Calculated properties

* Cu4FeLu4Mn3O20Sc4 [P1]: r2SCAN+U volume 12.5 Å³ per atom
* Fe3Si4Y2 [Cmcm]: r²SCAN formation energy -0.59 eV per atom
* trivanadium pentoxide [Cc]: r2SCAN+U bulk modulus 207 GPa [experimental value: V3O5 (phase not stated): bulk modulus 269 GPa (single crystal, isothermal, linear P-V fit to 5.5 GPa, static compression)]
* Pb2MnO4 [P-421c]: r2SCAN+U net magnetic moment 0.00 μB per atom